* CuSrP (space group P-6m2), Ba-for-Sr substitution, 1/8 substitution: vdW-DF2 average DOS within approximately ±0.4 eV of the Fermi level 0.198 states/eV per atom
* HfIrAl5 (space group P4/mmm), Nb substituting for Hf, 1 in 4: HISS average DOS within approximately ±0.4 eV of the Fermi level 0.276 states/eV per atom
* In<sub>3</sub>Ti<sub>5</sub> (space group P6<sub>3</sub>/mcm): DFT-LDA average DOS within approximately ±0.4 eV of the Fermi level 1.221 states/eV per atom
* Cr<sub>5</sub>V<sub>3</sub> (space group Im-3m), neutral vanadium on the Cr site (next to 8 Cr), 32-site supercell: HSE06 hybrid DFT average DOS within approximately ±0.4 eV of the Fermi level 0.633 states/eV per atom
* Pd4Ag5 (space group I4/mmm): N12 (remark: doubtful) average DOS within approximately ±0.4 eV of the Fermi level 0.568 states/eV per atom
* Ba3MgY3Se8 (space group R-3m), neutral Y vacancy, 30-atom cell: r2SCAN meta-GGA average DOS within approximately ±0.4 eV of the Fermi level 0.307 states/eV per atom
* Ga<sub>3</sub>Pd<sub>2</sub>RhMg<sub>3</sub> (space group P-62m): HSE06 hybrid DFT average DOS within approximately ±0.4 eV of the Fermi level 0.334 states/eV per atom
* rutile iridium(IV) oxide, neutral O vacancy, 24-site supercell: DFT-LDA average DOS within approximately ±0.4 eV of the Fermi level 0.486 states/eV per atom
* MgZrRh (space group Pnma), Pd substituting for Rh, 1 in 8: r2SCAN+rVV10 average DOS within approximately ±0.4 eV of the Fermi level 0.575 states/eV per atom
* IrBaP (space group P2<sub>1</sub>3), S-for-P substitution, 1/8 substitution: HISS average DOS within approximately ±0.4 eV of the Fermi level 0.177 states/eV per atom
* Cr<sub>3</sub>V (space group P4/mmm), Mo-for-vanadium substitution, 1/8 substitution: HSE06 hybrid DFT average DOS within approximately ±0.4 eV of the Fermi level 0.428 states/eV per atom
* HfRu3C (space group Pm-3m): TM average DOS within approximately ±0.4 eV of the Fermi level 0.318 states/eV per atom
* PdRh<sub>2</sub>Si<sub>2</sub> (space group P4/mbm), neutral C interstitial, 30-site supercell: r2SCAN meta-GGA average DOS within approximately ±0.4 eV of the Fermi level 0.305 states/eV per atom
* WNbSSe<sub>3</sub> (space group Pmn2<sub>1</sub>), Te-for-S substitution, 1/4 substitution: r2SCAN+D3(BJ) average DOS within approximately ±0.4 eV of the Fermi level 0.398 states/eV per atom
* Ca2Pd6Sn (space group P-3), neutral O interstitial, 27-atom cell: r2SCAN+D3(BJ)-ATM average DOS within approximately ±0.4 eV of the Fermi level 0.394 states/eV per atom
* Pt<sub>2</sub>NiCoFe<sub>12</sub> (space group I4/mmm): SCAN average DOS within approximately ±0.4 eV of the Fermi level 0.599 states/eV per atom, DOS spin polarization near E<sub>F</sub> -55.81 %, maximum spin magnetic moment on a single atom 2.998 μB